V_P near the interface of Al$_2$O$_3$ with the In-terminated (001) face of InP, 4.9 Å into the InP from interface 2, the lower cation-terminated (001) face of InP against Al2O3, at a site bonded to 4 In by HSE06 (remark: one site in one model; this method missed its lab check; includes rebonding) → mass-weighted displacement ΔQ between the charge states (+3/+1) 16.2 amu^½ Å